DFT results

The (010) surface of Zn2GaSbSe2 (Imm2) was studied in r²SCAN, where its ionisation energy equals 4.96 eV.
The (1 0 0) facet of Zn10PbSn (No. 141) was studied in r²SCAN, where its workfunction equals 4.03 eV.